Simulation summary

beta-SnS (space group Cmcm), Br on S's site by a hydrogen-like model (on r²SCAN+rVV10's band mass) (remark: a hydrogen-like estimate) => depth of the deepest CTL from the closest band edge (HSE06 hybrid functional) 0.00 eV, HSE06 depth of the Br donor level below the CBM 0.00 eV
Cd2GeSiAs4 (space group I-4), Sb on Si's site by a hydrogen-like model (on r²SCAN+rVV10's band mass) (remark: a hydrogen-like estimate) => depth of the deepest CTL from the closest band edge (HSE06 hybrid functional) 0.00 eV, HSE06 depth of the Sb donor level below the CBM 0.00 eV
Zn<sub>2</sub>CdF<sub>6</sub> (space group Pnma, no. 62), Al<sub>Zn</sub> by a hydrogen-like model (on r²SCAN's band mass) (remark: a hydrogen-like estimate) => depth of the deepest CTL from the closest band edge (HSE06 hybrid functional) 0.09 eV, HSE06 depth of the Al donor level below the CBM 0.09 eV
Mg<sub>4</sub>Ca<sub>5</sub>N<sub>6</sub> (space group P2<sub>1</sub>/c, no. 14), La<sub>Ca</sub> by a hydrogen-like model (on r²SCAN's band mass) (remark: a hydrogen-like estimate) => depth of the deepest CTL from the closest band edge (HSE06 hybrid functional) 0.01 eV, HSE06 depth of the La donor level below the CBM 0.01 eV
CdCa<sub>2</sub>O<sub>3</sub> (space group C2/c, no. 15), La<sub>Ca</sub> by a hydrogen-like model (on r²SCAN's band mass) (remark: a hydrogen-like estimate) => depth of the deepest CTL from the closest band edge (HSE06 hybrid functional) 0.02 eV, HSE06 depth of the La donor level below the CBM 0.02 eV
Sn<sub>2</sub>Ca<sub>3</sub>O<sub>7</sub> (space group Amm2, no. 38), H<sub>i</sub> by a hydrogen-like model (on r²SCAN's band mass) (remark: a hydrogen-like estimate) => depth of the deepest CTL from the closest band edge (HSE06 hybrid functional) 0.04 eV, E<sub>C</sub> − E<sub>D</sub> of interstitial hydrogen (HSE06) 0.04 eV
Cd5OS4 (space group I-4m2), Cl on S's site by a hydrogen-like model (on r²SCAN's band mass) (remark: a hydrogen-like estimate) => depth of the deepest CTL from the closest band edge (HSE06 hybrid functional) 0.02 eV, HSE06 depth of the Cl donor level below the CBM 0.02 eV
InBi<sub>3</sub>S<sub>6</sub> (space group R3m, no. 160), Hf<sub>Bi</sub> by a hydrogen-like model (on r²SCAN+rVV10's band mass) (remark: a hydrogen-like estimate) => depth of the deepest CTL from the closest band edge (HSE06 hybrid functional) 0.00 eV, HSE06 depth of the Hf donor level below the CBM 0.00 eV
chalcopyrite Ga<sub>2</sub>SbAs, Ge<sub>Ga</sub> by a hydrogen-like model (on r²SCAN's band mass) (remark: a hydrogen-like estimate) => depth of the deepest CTL from the closest band edge (HSE06 hybrid functional) 0.00 eV, HSE06 depth of the Ge donor level below the CBM 0.00 eV
Sr2CaO3 (space group Fddd), La on Sr's site by a hydrogen-like model (on r²SCAN+rVV10's band mass) (remark: a hydrogen-like estimate) => depth of the deepest CTL from the closest band edge (HSE06 hybrid functional) 0.03 eV, HSE06 depth of the La donor level below the CBM 0.03 eV
Mo<sub>2</sub>Zn<sub>3</sub>O<sub>9</sub> (space group P2<sub>1</sub>/m, no. 11), In<sub>Zn</sub> by the study of a defect in HSE06 (with r²SCAN's lattice and size correction) => depth of the deepest CTL from the closest band edge (HSE06 hybrid functional) 0.91 eV, HSE06 depth of the In donor level below the CBM 0.91 eV
tetragonal double perovskite GaSr<sub>2</sub>SbO<sub>6</sub>, Hf<sub>Ga</sub> by a hydrogen-like model (on r²SCAN's band mass) (remark: a hydrogen-like estimate) => depth of the deepest CTL from the closest band edge (HSE06 hybrid functional) 0.01 eV, HSE06 depth of the Hf donor level below the CBM 0.01 eV
Mg<sub>5</sub>SeS<sub>4</sub> (space group I4/mmm, no. 139), Br<sub>S</sub> by a hydrogen-like model (on r²SCAN's band mass) (remark: a hydrogen-like estimate) => depth of the deepest CTL from the closest band edge (HSE06 hybrid functional) 0.02 eV, HSE06 depth of the Br donor level below the CBM 0.02 eV
Mo<sub>2</sub>HgCaO<sub>8</sub> (space group P2/c, no. 13), H<sub>i</sub> by a hydrogen-like model (on r²SCAN+rVV10's band mass) (remark: a hydrogen-like estimate) => depth of the deepest CTL from the closest band edge (HSE06 hybrid functional) 0.05 eV, E<sub>C</sub> − E<sub>D</sub> of interstitial hydrogen (HSE06) 0.05 eV
CdBeGe<sub>2</sub>As<sub>4</sub> (space group I-4, no. 82), P<sub>Ge</sub> by a hydrogen-like model (on r²SCAN's band mass) (remark: a hydrogen-like estimate) => depth of the deepest CTL from the closest band edge (HSE06 hybrid functional) 0.01 eV, HSE06 depth of the P donor level below the CBM 0.01 eV
indium titanate (space group Pnma, no. 62), As<sub>Ti</sub> by a hydrogen-like model (on r²SCAN's band mass) (remark: a hydrogen-like estimate) => depth of the deepest CTL from the closest band edge (HSE06 hybrid functional) 0.01 eV, HSE06 depth of the As donor level below the CBM 0.01 eV
CuAlSi2As4 (space group I-4), interstitial H by the study of a defect in HSE06 (with r²SCAN's lattice and size correction) => depth of the deepest CTL from the closest band edge (HSE06 hybrid functional) 0.68 eV
NbInZn<sub>2</sub>N<sub>4</sub> (space group Pmn2<sub>1</sub>, no. 31), La<sub>Zn</sub> by a hydrogen-like model (on r²SCAN+rVV10's band mass) (remark: a hydrogen-like estimate) => depth of the deepest CTL from the closest band edge (HSE06 hybrid functional) 0.07 eV, HSE06 depth of the La donor level below the CBM 0.07 eV
ZnBeO2 (space group I-42d), Al on Be's site by a hydrogen-like model (on r²SCAN's band mass) (remark: a hydrogen-like estimate) => depth of the deepest CTL from the closest band edge (HSE06 hybrid functional) 0.07 eV, HSE06 dopant donor ionization energy E<sub>C</sub> − E<sub>D</sub> 0.07 eV
beta′-molybdic oxide, H<sub>i</sub> by the study of a defect in HSE06 (with r²SCAN's lattice and size correction) => depth of the deepest CTL from the closest band edge (HSE06 hybrid functional) 0.02 eV, E<sub>C</sub> − E<sub>D</sub> of interstitial hydrogen (HSE06) 0.02 eV, HSE06 ΔE<sub>form</sub>(H_i, q = +1) at the top of the valence band with the chemical potential taken from H<sub>2</sub> gas -2.57 eV